TASK run on AuAl(001) (P4/nmm), 15.8 Å thin film finished: work function = 3.87 eV
optPBE-vdW run on SrNiCuSi (R3m), (11-20) surface, 8.1 Å film finished: work function = 3.51 eV
DFT-PBEsol run on Hf2CoAu(001) (P2_1/m), 12.2 Å thin film finished: work function = 3.27 eV
DFT-PBEsol run on HfCoAl2(001) (Cmcm), 9.9 Å thin film finished: work function = 3.94 eV
r2SCAN+D3(BJ)-ATM run on V3Mo(110) (Cmcm), 14.6 Å thin film finished: work function = 4.04 eV
DFT-r2SCAN run on AgAuPdSn(110) (F-43m), 13.8 Å thin film finished: work function = 4.53 eV
rev-vdW-DF2 run on Ta4Co5, (100) film, ≈12-Å-thick layer, film plane {110} in the underlying cubic frame finished: work function = 4.30 eV
DFT-r2SCAN run on Ti2InN(11-20) (R3m), 9.1 Å thin film finished: work function = 3.49 eV
vdW-DF2 run on IrCu8(100) (I4/mmm), 7.6 Å thin film finished: work function = 4.58 eV
DFT-HSE06 run on Ni3Ge2 (R-3m), (0001) surface, 6.1 Å film finished: work function = 4.70 eV
DFT-r2SCAN run on InCu3Au4Sn4(100) (C2/m), 13.2 Å thin film finished: work function = 4.51 eV
DFT (LDA) run on Hf2PtSe3Te3, bromine at the selenium position (site 2 of 3) in a sheet, 1/9 substitution (remark: doubtful) finished: work function = 5.39 eV